crystal; case; functional; remark; result
180° domain wall on the (21-30) plane in wurtzite BeO; an IDB* with a kink every 2½ cells, whose step moves those kinks, at +2% biaxial strain across the polar axis; r2SCAN+rVV10; -; "average bond length of Be in the domain interior 1.661 angstrom; mean bond length dav of Be in the domain-wall layer 1.655 angstrom; average bond distance around Be in the transition state of domain-wall migration 1.652 angstrom"
rock-salt MgO supercell with 4 of its 16 Mg atoms replaced by Be; one quasi-random cell, (001) film at -2% biaxial strain, space group P1; r2SCAN+rVV10; not checked against measurements; "mean distance between beryllium and its coordinating neighbours 1.591 angstrom; length of the shortest bond to any beryllium atom 1.538 angstrom; effective number of neighbours coordinating beryllium 2.9; greatest distance of any Be atom from its ideal site 0.91 angstrom; mean distance between magnesium and its coordinating neighbours 2.060 angstrom; length of the shortest bond to any magnesium atom 1.945 angstrom"